Q: What does r²SCAN give for Al₂Rh₄CrSc (No. 123)?
A: The shear modulus is 91.2 GPa, the modulus of elasticity is 236 GPa, the Poisson's ratio (μ) is 0.29, the crystal density is 8.25 g/cm^3, the bulk modulus −V(∂P/∂V) is 191 GPa and the AU is 0.13.

Task: estimate the r²SCAN result for Ba₂HoB₂O₆Cl (No. 11).
Answer: shear modulus 33.4 GPa, modulus of elasticity 87.6 GPa, Poisson's ratio (μ) 0.31, crystal density 5.17 g/cm^3, bulk modulus −V(∂P/∂V) 72.3 GPa and AU 1.8

Task: estimate the r²SCAN result for SrCaZnN2 (I4mm).
Answer: shear modulus 41.2 GPa, modulus of elasticity 105 GPa, Poisson's ratio (μ) 0.28, crystal density 4.18 g/cm^3, bulk modulus −V(∂P/∂V) 76.9 GPa and AU 1.0

Q: What does r²SCAN give for Hf6AuSb2 (P-62m)?
A: The shear modulus is 64.1 GPa, the modulus of elasticity is 166 GPa, the Poisson's ratio (μ) is 0.29, the crystal density is 13 g/cm^3, the bulk modulus −V(∂P/∂V) is 132 GPa and the AU is 0.30.

Task: estimate the r²SCAN result for CaSrB₂O₅ (No. 61).
Answer: shear modulus 37.3 GPa, modulus of elasticity 96.8 GPa, Poisson's ratio (μ) 0.30, crystal density 3.37 g/cm^3, bulk modulus −V(∂P/∂V) 75.8 GPa and AU 0.53

Task: estimate the r²SCAN result for Ag₃Y₂ (No. 139).
Answer: shear modulus 27.3 GPa, modulus of elasticity 73.3 GPa, Poisson's ratio (μ) 0.34, crystal density 7.45 g/cm^3, bulk modulus −V(∂P/∂V) 76.9 GPa and AU 1.1

Task: estimate the r²SCAN result for AgGe₂As₃ (No. 9).
Answer: shear modulus 28.8 GPa, modulus of elasticity 75.0 GPa, Poisson's ratio (μ) 0.30, crystal density 5.53 g/cm^3, bulk modulus −V(∂P/∂V) 63.9 GPa and AU 0.61

Q: What does r²SCAN give for NbIr3In2 (P4/mmm)?
A: The shear modulus is 86.0 GPa, the modulus of elasticity is 227 GPa, the Poisson's ratio (μ) is 0.32, the crystal density is 15.1 g/cm^3, the bulk modulus −V(∂P/∂V) is 211 GPa and the AU is 0.13.

Task: estimate the r²SCAN result for Ca4SiP (P4/mmm).
Answer: shear modulus 27.8 GPa, modulus of elasticity 68.9 GPa, Poisson's ratio (μ) 0.24, crystal density 2.14 g/cm^3, bulk modulus −V(∂P/∂V) 43.7 GPa and AU 0.66

Q: What does r2SCAN+U give for VMnLiO₄ (No. 63)?
A: The shear modulus is 48.2 GPa, the modulus of elasticity is 125 GPa, the Poisson's ratio (μ) is 0.29, the crystal density is 3.71 g/cm^3, the bulk modulus −V(∂P/∂V) is 100 GPa and the AU is 0.23.

Task: estimate the r²SCAN result for GaAg₂Se₂S (No. 9).
Answer: shear modulus 12.1 GPa, modulus of elasticity 34.1 GPa, Poisson's ratio (μ) 0.40, crystal density 5.45 g/cm^3, bulk modulus −V(∂P/∂V) 59.0 GPa and AU 1.4

Task: estimate the r²SCAN result for Mg5In4 (I4/mmm).
Answer: shear modulus 11.3 GPa, modulus of elasticity 31.4 GPa, Poisson's ratio (μ) 0.39, crystal density 4.68 g/cm^3, bulk modulus −V(∂P/∂V) 45.5 GPa and AU 1.6

Task: estimate the r²SCAN result for Ca3Cu2Zn2As4 (P-3m1).
Answer: shear modulus 45.0 GPa, modulus of elasticity 111 GPa, Poisson's ratio (μ) 0.23, crystal density 5.05 g/cm^3, bulk modulus −V(∂P/∂V) 66.6 GPa and AU 0.41

Task: estimate the r²SCAN result for SrAg2Ga2 (I4/mmm).
Answer: shear modulus 20.2 GPa, modulus of elasticity 54.6 GPa, Poisson's ratio (μ) 0.35, crystal density 6.72 g/cm^3, bulk modulus −V(∂P/∂V) 62.0 GPa and AU 1.5

Task: estimate the r2SCAN+rVV10 result for C₂₂H₄₂Si₂ (No. 2).
Answer: shear modulus 5.4 GPa, modulus of elasticity 13.8 GPa, Poisson's ratio (μ) 0.28, crystal density 1.09 g/cm^3, bulk modulus −V(∂P/∂V) 9.5 GPa and AU 4.0

Q: What does r²SCAN give for Al₄PdRuY₂ (No. 38)?
A: The shear modulus is 40.7 GPa, the modulus of elasticity is 106 GPa, the Poisson's ratio (μ) is 0.30, the crystal density is 5.38 g/cm^3, the bulk modulus −V(∂P/∂V) is 86.1 GPa and the AU is 1.3.